Computed values

Task: estimate the LDA result for orthorhombic Al2 Co3 Pt3 in Fmmm, no. 69 (AFM, alternating (001) planes) (remark: doubtful: it includes the strain energy of another functional's geometry).
Answer: energy difference ΔE relative to the calculation started from ferromagnetic (FM) order 13.38 meV per Co atom

Task: estimate the PBEsol result for cubic Co in Fm-3m, no. 225 (AFM, alternating (111) planes) (remark: doubtful).
Answer: energy difference ΔE relative to the calculation started from ferromagnetic (FM) order 130.2 meV per Co atom

Q: What does revPBE give for cubic Co2 Si1 in Fm-3m, no. 225 (non-spin-polarized) (remark: doubtful: it includes the strain energy of another functional's geometry)?
A: The energy difference ΔE relative to the calculation started from ferromagnetic (FM) order is 2.19 meV per Co atom.

Q: What does PBE give for tetragonal Co2 La2 O3 Se2 in I4/mmm, no. 139 (AFM, alternating (101) planes) (remark: doubtful: it includes the strain energy of another functional's geometry)?
A: The energy difference ΔE relative to the calculation started from ferromagnetic (FM) order is 43.82 meV per Co atom.

Q: What does LDA give for Co2ZnSn in P4/mmm (spins alternating (110) planes) (remark: doubtful: it includes the strain energy of another functional's geometry)?
A: The energy difference ΔE relative to the calculation started from ferromagnetic (FM) order is -1.59 meV per Co atom.

Task: estimate the AM05 result for cubic perovskite SrCoO3 in Pm-3m (spins alternating (111) planes) (remark: doubtful: it includes the strain energy of another functional's geometry).
Answer: energy difference ΔE relative to the calculation started from ferromagnetic (FM) order 326.7 meV per Co atom

Task: estimate the PBE result for tetragonal Ba1 Co2 La1 O6 in P4/mmm, no. 123 (non-spin-polarized) (remark: doubtful: it includes the strain energy of another functional's geometry).
Answer: energy difference ΔE relative to the calculation started from ferromagnetic (FM) order 287.6 meV per Co atom

Q: What does PBEsol give for rhombohedral Co3 Zn2 in R-3m, no. 166 (non-spin-polarized) (remark: doubtful: it includes the strain energy of another functional's geometry)?
A: The energy difference ΔE relative to the calculation started from ferromagnetic (FM) order is 92.28 meV per Co atom.